DFT results

* GePd2 (100) (I4/mmm), 13.9-Å-thick slab: DFT-PBEsol density of states within about 0.2 eV of the Fermi level 0.421 states/eV per atom
* AsB2N (C2), 2D slab, N = 2 layers: rev-vdW-DF2 electron affinity 4.02 eV